DFT results

DFT-HSE06 gives a (110) slab of Y3Au2Ge4 [C2/m, #12] (8.0 Å film) (remark: doubtful: it includes the strain energy of another functional's geometry) a surface energy of 0.94 J/m².
rVV10 gives a 2D sheet of SnGeS3 [P21/c, #14] (2 layers) an electron effective mass of 0.77 electron masses.